Calculations on Rh(hfac)(CO)2 adsorbed on Rh(111) precovered with 11.4 Al per nm² (1.57 nm² cell, hfac: hexafluoroacetylacetonate) with rev-vdW-DF2 (remark: this method missed its lab check on clean surfaces; the surface itself rearranges; it may split as it lands; the layer has a lower arrangement that the search missed; the search may have missed a lower arrangement of the layer; it binds differently on the clean surface) yield a coverage-induced change in adsorption energy from the clean surface (positive if weaker) of -1.99 eV.
With RPBE//rev-vdW-DF2, we obtain for Ru(acac)2(CO)2 adsorbed on Ru(10-15) precovered with 5.9 CO per nm² (1.69 nm² cell, acac: acetylacetonate) (remark: the same calculation in rev-vdW-DF2 missed its lab check on clean surfaces; an adsorbed state may be short-lived; it binds differently on the clean surface) a coverage-induced change in adsorption energy from the clean surface (positive if weaker) of 2.42 eV.
Calculations on atomic H adsorbed on Mo(321) precovered with 1.2 C6H6 per nm² (1.67 nm² cell) with optB88-vdW//rev-vdW-DF2 (remark: the same calculation in rev-vdW-DF2 missed its lab check on clean surfaces; the clean surface's cell may differ in width) yield a coverage-induced change in adsorption energy from the clean surface (positive if weaker) of -0.05 eV.
With rev-vdW-DF2, we obtain for atomic H adsorbed on Ir(211) precovered with 2.2 hfac per nm² (1.82 nm² cell, hfac: hexafluoroacetylacetonate) (remark: this method missed its lab check on clean surfaces; the clean surface's cell may differ in width) a coverage-induced change in adsorption energy from the clean surface (positive if weaker) of 0.19 eV.
With r2SCAN+rVV10//rev-vdW-DF2, we obtain for Si2H6 adsorbate on Co/Si-terminated CoSi(100) with a preadsorbed Me-amd density of 3.2 nm⁻² (1.56 nm² cell, Me-amd: N,N'-dimethylacetamidinate) (remark: the same calculation in rev-vdW-DF2 missed its lab check on clean surfaces; it may split as it lands; an adsorbed state may be short-lived; the layer has a lower arrangement that the search missed; the slab's lower magnetic state isn't used; the clean surface's cell may differ in width) a coverage-induced change in adsorption energy from the clean surface (positive if weaker) of 1.30 eV.
Calculations on SiH2Cl2 adsorbed on Si-terminated CoSi2(111) precovered with 0.7 iPr-dad per nm² (1.49 nm² cell, iPr-dad: 1,4-diisopropyl-1,4-diazabutadiene) with optB88-vdW//rev-vdW-DF2 (remark: the same calculation in rev-vdW-DF2 missed its lab check on clean surfaces; the clean surface's cell may differ in width) yield a coverage-induced change in adsorption energy from the clean surface (positive if weaker) of -0.12 eV.